Crystal & Symmetry & Case & Theory & Remark & Result \\
\hline
Ta$_{4}$N$_{3}$ & I4/mmm & substitutional Au on the N site, vacancy-ordered rock-salt structure, the lowest of the inequivalent sites & PBEsol on r²SCAN geometries & not checked against measurements & solution energy (against bulk Au and N2) 8.47 eV \\
gas-phase abstraction Rh(EtCp)(cod) + H → Rh(cyclo[C(CHCH3)CHCHCHCH])(cod) + H2 & - & cod: 1,5-cyclooctadiene & transition-state theory with Eckart tunneling on r²SCAN-D4//ωB97X-D3(BJ) & not checked against measurements & log10 of the rate constant in cm³ molecule⁻¹ s⁻¹ (100 °C, high-pressure limit) -9.1; log10 of the rate constant in cm³ molecule⁻¹ s⁻¹ (200 °C, high-pressure limit) -9.3; log10 of the rate constant in cm³ molecule⁻¹ s⁻¹ (300 °C, high-pressure limit) -9.5; log10 of the rate constant in cm³ molecule⁻¹ s⁻¹ (400 °C, high-pressure limit) -9.6 \\
Si$_{0.5}$Ge$_{0.5}$(100)-2×1 with one F saturating the dangling bond of each dimer atom & - & etch step F2(g) → F (on a further Si) + F (on the site's own Si), with the surface's Ge-Si and Si-Ge parted (the first reaction of F2 near the Si-Si back bond of (*Ge)(*Si)SiF2; once the site has reacted with 1 F2), at a site with one Si that starts bonded to F at 1.59, F at 1.59, Si at 2.34 and Ge at 2.38 Å, 1.22 nm² cell & transition-state theory on HSE06-D3(BJ)//r²SCAN+rVV10 & r2SCAN+rVV10 missed its lab check on barriers; another bond may react more easily; one random arrangement of the alloy; the saddle may be that of another motion & log10 of the rate of crossing the barrier in s⁻¹ (from the gas at 1 Torr, per free site, 25 °C) 2.2; log10 of the rate of crossing the barrier in s⁻¹ (from the gas at 1 Torr, per free site, 250 °C) 2.7; log10 of the rate of crossing the barrier in s⁻¹ (from the gas at 1 Torr, per free site, 600 °C) 3.2 \\
zirconium silicide ZrSi$_{2}$ & Cmcm & Sb in solid solution, rich limits set by the pure elements or spontaneous vacancies, ignoring other compounds & RPBE on r²SCAN geometries & not checked against measurements & equilibrium activation energy of diffusion as an interstitial, from its most stable site (Zr-rich) 6.04 eV; equilibrium activation energy of diffusion as an interstitial, from its most stable site (Si-rich) 5.22 eV \\
near-interface Ge dangling bond (back bonds: 2 Ge, 1 O) in HfO$_{2}$ on Ge(001) & - & 0.4 Å into the Ge from interface 2, the lower (001) face of Ge against HfO2, total charge -1, reaction: Ge-H + H in a bond of the channel → bare Ge + H2 & HISS & one path at one site in one model; the bonds that change differ from those named; may include a change elsewhere in the stack; the reactants have a lower arrangement; the products have a lower arrangement; not checked against measurements & reaction energy (final less initial state) -0.61 eV \\
monoclinic ZrO2 & P21/c & La on Zr's site next to La on Zr's site, charge -1, spin 1/2, about C1 symmetry, nucleus: O with 3 Zr at 2.05 to 2.18 Å, 2.84 Å from the atom with the most spin & r²SCAN on HSE06 geometries & this charge is never the stable one; in a test radical the isotropic part was over 25% off the all-electron value & isotropic ¹⁷O hyperfine coupling a -7.42 MHz; axial ¹⁷O hyperfine coupling b (A∥ = a + 2b) -5.96 MHz \\
V_C near the polar-face nitrided SiO$_{2}$–4H-SiC interface & - & 6.4 Å into the 4H-SiC from interface 1, the Si face, (0001), of 4H-SiC against nitrided SiO2, at a site bonded to 4 Si & HSE06 & one site in one model; this method missed its lab check & vertical level above valence band of 4H-SiC (charge 0 to -1) 3.26 eV; relaxation energy after the vertical transition (charge 0 to -1) 0.52 eV; vertical level above valence band of 4H-SiC (charge -1 to 0) 2.16 eV; relaxation energy after the vertical transition (charge -1 to 0) 0.58 eV; mass-weighted displacement ΔQ between the charge states (0/-1) 1.7 amu^½ Å \\
low-cristobalite SiO$_{2}$(101) with 4.9 single silanol groups per square nanometre & - & reaction O-H* + VCp2 → O-V(C5H5)* + CpH (first ligand exchange), 1.63 nm² cell & HSE06-D3(BJ)//r²SCAN+rVV10 & not checked against measurements; a second program differs on some of this step's energies & reaction energy (from the separated reactants to the separated products) 0.81 eV; reaction energy (from the separated reactants to the adsorbed products, before desorption) -0.27 eV; desorption energy of the gaseous product 1.08 eV \\
Si-C bond breaking by HF in the water-solvated Si(OH)$_{3}$-CH$_{3}$ cluster model of a low-permittivity organosilicate & - & 2 further explicit waters, etchant at 1 mol/L, associative path & B3LYP-D4/C-PCM & this method missed its lab check & Gibbs energy rise at 25 °C (between the two points that set ωB97M-V's barrier) 191.7 kJ/mol \\
reaction Pt(CH3)3(Cp)* → Pt(CH3)3* + (Cp)* on Si-terminated PtSi(011) (axes b < a < c) precovered with 17.7 Pt per nm² & - & 1.58 nm² cell & r²SCAN+rVV10//rev-vdW-DF2 & the same calculation in rev-vdW-DF2 missed its lab check on clean surfaces' barriers; the barrier may be far too high, as the path may not begin at the reactant's lowest pose; the surface itself rearranges & energy of the transition state relative to the gas-phase reactant -1.77 eV \\
a-Al$_{2}$O$_{3}$/a-Si$_{3}$N$_{4}$ interface with a nearby nitrogen vacancy & - & 4.1 Å into the amorphous Si3N4 from interface 2, at a site bonded to 2 Si & TASK & one site in one model; the same calculation in HSE06 missed its lab check & transition level above valence band of amorphous Si3N4 (+1/0) 2.04 eV; transition level above valence band of amorphous Si3N4 (0/-1) 2.69 eV \\
P substituting for Si at the (101) twin boundary in C54 TiSi2 & - & 1.24 solute atoms per nm², with a the shortest axis and c the longest & LAK + Landauer transport & the same calculation in r2SCAN missed its lab check on pure metals' clean boundaries; the solute hardly binds there; the solute's site lies off the boundary plane; may not be converged & specific resistance added to the clean boundary's 0.107 fΩ m²; specific resistance 1.07 fΩ m²; mean electron reflection probability 41.0 %; Landauer conductance per area 0.3821 ×10¹⁵ S/m² \\
1T-HfSe$_{2}$ monolayer, free-standing, with one top-side Se point vacancy and one Hf atom & - & - & HSE06+rVV10 on r²SCAN+rVV10 geometries & not checked against measurements; may not be converged; a trap on the path costs more to leave & barrier to pass through the sheet from where it lands (from above) 1.78 eV; barrier to pass through the sheet from where it lands (from below) 1.94 eV \\
Ta & P4$_{2}$/mnm & diffusion of interstitial He, in the fastest direction, nearly isotropic, under 1 bar of He, as if the solution stayed dilute and no compound formed & r²SCAN+rVV10 + harmonic transition-state theory on rescaled r²SCAN geometries and vibrations & not checked against measurements & log10 of the permeability in atoms/(m s) (100 °C) -33.4; log10 of the permeability in atoms/(m s) (400 °C) -11.4; log10 of the permeability in atoms/(m s) (800 °C) -1.2 \\
Fe adatom on Rh(111) & - & unreacted with the surface & r²SCAN+rVV10 & this method missed its lab check; the slab's magnetism may be an artefact & binding energy against the free atom (positive if bound) 4.27 eV \\
alpha-Al$_{2}$O$_{3}$ & - & substitutional Pd on the Al site (PdAl), charge -1, spin 1, about C3 symmetry, nucleus: O with 3 Al at 1.81 to 1.95 Å and 1 Pd at 2.18 Å, 2.18 Å from the atom with the most spin, mean of 6 alike & HSE06 & - & principal ¹⁷O hyperfine value (smallest in size) -23.0 MHz; principal ¹⁷O hyperfine value (middle in size) -23.0 MHz; principal ¹⁷O hyperfine value (largest in size) -50.1 MHz; core-polarization part of the isotropic ¹⁷O hyperfine coupling 6.68 MHz \\